compound & symmetry & system & method & remark & result \\
\hline
MoSiC$_{2}$ & P3m1, No. 156 & neutral molybdenum-site vacancy ($\mathrm{V_{Mo}}$) (site 1 of 2), supercell of 32 atoms & r²SCAN & - & average DOS within approximately ±0.4 eV of the Fermi level 0.405 states/eV per atom \\
CdPb & P$\bar{6}$m2, No. 187 & (11$\bar{2}$0)-oriented surface, 10.2 Å thick film & WC & doubtful: it includes the strain energy of another functional's geometry & E$_{surf}$ 0.37 J m-2 \\
Ag & - & (111) film, thickness ~12 Å, Au replacing the outermost Ag atoms & GGA-PBEsol & - & mean NN distance 2.863 Å; vertical height h between the lowest and highest atoms 9.398 Å; nearest-neighbor distance between a substituted site and the rest of the film 2.887 Å \\
OsRuAl$_{4}$ & C2/m, No. 12 & (110)-oriented surface, 8.8 Å thick film & DFT-LDA & doubtful: it includes the strain energy of another functional's geometry & E$_{surf}$ 2.61 J m-2 \\
NaBiO$_{2}$ & P2$_{1}$/m, No. 11 & (001)-oriented surface, 12.9 Å thick film & GGA-PBE & doubtful: the cells may differ in a second way, such as a distortion that only some of them made, so their differences needn't come from the stated change & E$_{surf}$ -0.49 J m-2 \\
ScGa$_{2}$Al$_{3}$N$_{6}$ & C2/m, No. 12 & neutral nitrogen-site vacancy ($\mathrm{V_{N}}$) (site 2 of 2), pure-element reservoirs, 36-atom supercell & r²SCAN+SOC & doubtful: it includes the strain energy of another functional's geometry & formation energy 4.50 eV \\
BaCu & P6$_{3}$/mmc, No. 194 & (10$\bar{1}$0)-oriented surface, 3.9 Å thick film & DFT-LDA & - & average DOS within approximately ±0.2 eV of the Fermi level 0.722 states/eV per atom \\
RbKBrI & P4/mmm & (110) surface, 7.1 Å film & HSE03 & - & computed band gap E$_{g}$ 4.83 eV \\